Calculated properties

nickel aluminum oxide (NiAl2O4) in Fd-3m, no. 227 | GGA-PBEsol | lowest optical-branch frequency at the BZ center (negative for an imaginary mode) 175.1 cm-1
wurtzite aluminum nitride in P6_3mc, no. 186, (10-10) in-plane biaxial strain of -1.6% | GGA-PBE | lowest optical-branch frequency at the BZ center (negative for an imaginary mode) 234.9 cm-1 | mean electronic dielectric constant ε_∞ 4.521; vs measured: unstrained AlN (P63mc): electronic permittivity = 4.6
Si5Ge3 in P-43m, no. 215, uniaxial strain ε = -2.25% along [110] | r²SCAN | lowest optical-branch frequency at the BZ center (negative for an imaginary mode) 105.5 cm-1
germanium monoselenide (GeSe), sheet | GGA-PBE | lowest optical-branch frequency at the BZ center (negative for an imaginary mode) 73.59 cm-1
ZnCdMg2O4 in P4/mmm, no. 123, at p = 6 GPa | PET-MAD-S 1.6 (machine-learned potential) | lowest optical-branch frequency at the BZ center (negative for an imaginary mode) 121.1 cm-1
GeSi7 in P-43m, -2.25% biaxial strain in the (001) plane, other dimensions held | LDA | lowest optical-branch frequency at the BZ center (negative for an imaginary mode) 93.56 cm-1
Hg3S2Te in I-4m2, no. 119 | PET-OMAD-S (machine-learned potential) | lowest optical-branch frequency at the BZ center (negative for an imaginary mode) 14.92 cm-1
GeSi5C5Sn in Cm, no. 8 | PET-MAD-S 1.6 (machine-learned potential) | lowest optical-branch frequency at the BZ center (negative for an imaginary mode) 98.15 cm-1
Ga6P3As2Sb in Cm, no. 8 | GFN1-xTB (tight binding) | lowest optical-branch frequency at the BZ center (negative for an imaginary mode) 37.12 cm-1
hcp Mg in P63/mmc, -2.4% biaxial strain in the (11-20) plane | PET-OMAD-S (machine-learned potential) | lowest optical-branch frequency at the BZ center (negative for an imaginary mode) 121.1 cm-1
Mg3ZnO4 in Pmm2, +0.75% biaxial strain in the (010) plane | GGA-PBEsol | lowest optical-branch frequency at the BZ center (negative for an imaginary mode) 92.47 cm-1 | mean electronic dielectric constant ε_∞ 3.406 | static refractive index n(0) averaged over directions 1.845
VTiGe2 in Pmm2, no. 25 | SevenNet-0 (machine-learned potential) (remark: doubtful: it relaxed to a cell whose proportions differ from the given one's by over 8%) | lowest optical-branch frequency at the BZ center (negative for an imaginary mode) 62.29 cm-1
hafnia (HfO2) in P4_2/nmc, no. 137, uniaxial strain ε = +1% along [001] | GGA-PBEsol | lowest optical-branch frequency at the BZ center (negative for an imaginary mode) 89.87 cm-1
TaLa2PO8 in Cm, no. 8 | MACE-MPA-0 (machine-learned potential) | lowest optical-branch frequency at the BZ center (negative for an imaginary mode) -543.7 cm-1
Al6WTi in P4/mmm, no. 123, (001) in-plane biaxial strain of -2.4% | GGA-PBE | lowest optical-branch frequency at the BZ center (negative for an imaginary mode) 133.5 cm-1
Al4SbPAs2 in Pm, no. 6, uniaxial strain ε = +1.5% along [001] | PET-MAD-S 1.6 (machine-learned potential) | lowest optical-branch frequency at the BZ center (negative for an imaginary mode) 59.47 cm-1
GaIn3P4 in Cm, no. 8 | GGA-PBEsol | lowest optical-branch frequency at the BZ center (negative for an imaginary mode) 53.85 cm-1
Nb3Mo2N5 in R-3m, no. 166 | PET-MAD-S 1.6 (machine-learned potential) | lowest optical-branch frequency at the BZ center (negative for an imaginary mode) -172.4 cm-1
CdZnTe2 in P3m1, -1% uniaxial strain along [11-20] | MACE-MPA-0 (machine-learned potential) | lowest optical-branch frequency at the BZ center (negative for an imaginary mode) 34.17 cm-1
LaNaOS in P4/nmm | GGA-PBE (remark: doubtful: the pseudopotential, basis or grid may have caused an error) | lowest optical-branch frequency at the BZ center (negative for an imaginary mode) -328.6 cm-1
Al4P3As in Amm2, +1.2% uniaxial strain along [010] | r²SCAN | lowest optical-branch frequency at the BZ center (negative for an imaginary mode) 94.65 cm-1 | mean electronic dielectric constant ε_∞ 7.549 | static refractive index n(0) averaged over directions 2.748
CuAl in R-3m, no. 166, uniaxial strain ε = +2.4% along [0001] | GGA-PBEsol | lowest optical-branch frequency at the BZ center (negative for an imaginary mode) 161.2 cm-1
ZnMg2O3 in P-3m1, no. 164, uniaxial strain ε = -0.8% along [0001] | r²SCAN+D4 | lowest optical-branch frequency at the BZ center (negative for an imaginary mode) 147.7 cm-1 | mean electronic dielectric constant ε_∞ 3.442 | static refractive index n(0) averaged over directions 1.855 | birefringence Δn (n_e − n_o) -0.023
CuSnPF in P4/mmm, no. 123 | CHGNet 0.3.0 (machine-learned potential) | lowest optical-branch frequency at the BZ center (negative for an imaginary mode) -266.6 cm-1